Calculated properties

- A15 V$_{3}$As: r2SCAN V/N 13 A^3/atom
- Rh3DyC (Pm-3m): r2SCAN V/N 14 A^3/atom
- BiGaO$_{3}$ (R3c, rhombohedral): HSE06+D3 V/N 12 A^3/atom
- ScMnCo$_{2}$ (Fm$\bar{3}$m, cubic): r2SCAN V/N 13 A^3/atom
- Ba$_{4}$HfTi$_{3}$O$_{12}$ (R3m, rhombohedral): r2SCANh V/N 13 A^3/atom
- Y3TiSb5 (P63/mcm): r2SCAN+rVV10 V/N 25 A^3/atom
- ZnCo$_{4}$S$_{5}$ (Cmc2$_{1}$, orthorhombic): r2SCAN+rVV10 V/N 18 A^3/atom
- K$_{2}$H$_{2}$S$_{3}$O$_{11}$ (C2, monoclinic): r2SCAN+rVV10 V/N 16 A^3/atom
- MnAlSi (P4/mmm, tetragonal): PBE V/N 12 A^3/atom
- ZrTa$_{2}$WOs$_{2}$ (P4/mmm, tetragonal): r2SCAN V/N 17 A^3/atom
- NaNdFeWO$_{6}$ (P2$_{1}$, monoclinic): r2SCAN+U V/N 12 A^3/atom
- ReTcTe4 (P-1): r2SCAN+rVV10 V/N 26 A^3/atom
- NaSi2BO6 (P1): r2SCAN V/N 12 A^3/atom
- Sm$_{3}$CuSiS$_{7}$ (P6$_{3}$, hexagonal): r2SCANh V/N 21 A^3/atom
- TiMo$_{3}$Mn$_{2}$B$_{4}$ (Amm2, orthorhombic): r2SCAN V/N 11 A^3/atom
- Rb$_{2}$HgF$_{4}$ (I4/mmm, tetragonal): r2SCAN+rVV10 V/N 20 A^3/atom